Computed values

Q: What does LAK give for half-Heusler YbPtSb?
A: The formation energy per atom is -1.10 eV per atom.